## InBPAs (R3m), at a pressure of 5 GPa
PBE+D3(BJ) results
volume: 17 Å³/atom

## In2AlN3 (Cmc21), +2.25% biaxial strain in the (100) plane
PBEsol results
mean electron effective mass: 0.08 m_e

## ZrGeSiN4 (Cm)
optB88-vdW results
formation energy: -0.8 eV/atom

## W2ReO9 (P-3m1), biaxial ε_∥ = +2.4%, (0001) plane
PET-MAD-S 1.6 (machine-learned potential) results
volume: 14 Å³/atom

## Ge2ZrTiO6 (I4mm)
PBE results
remark: doubtful: it includes the strain energy of another functional's geometry
formation energy: -2.2 eV/atom

## double perovskite Ba2YBiO6 (Fm-3m)
HSE06@PBE results
computed band gap: 3.6 eV

## MnSSe, 2D slab
MS2 results
remark: doubtful
electron affinity: 5.1 eV

## Nb2Ru3Co3 (P-4m2), uniaxial [100] strain of +1%, laterally clamped
RPBE results
density of states within about 0.2 eV of the Fermi level: 1.088 states/eV per atom

## TiBi2S6 (Fdd2), biaxial ε_∥ = -1.5%, (001) plane
PBE results
energy relative to the unstrained cell: 0.718 meV/atom
mean in-plane stress, positive in tension: -0.219 GPa

## Au5Sn (R32), +1.5% biaxial strain in the (0001) plane, other dimensions held
r2SCAN results
remark: doubtful: the k-mesh, or the interpolation on it, may be too coarse
mean distance to the nearest neighbour: 2.954 Å
shortest distance from Sn to its first shell of neighbours: 2.999 Å
longest distance from Sn to its first shell of neighbours: 3.000 Å

## L10 NiPt
SevenNet-0 (machine-learned potential) results
volume: 13 Å³/atom

## Ta3Nb5N8 (Pm)
r2SCAN results
density of states within about 0.4 eV of the Fermi level: 0.169 states/eV per atom